First-principles data

| Compound | Symmetry | Case | Method | Energy of formation [eV] |
|---|---|---|---|---|
| In3Ga5N8 | Pm | neutral In vacancy (site 1 of 3), 32-atom cell, from the pure elements | r2SCAN | 5.81 |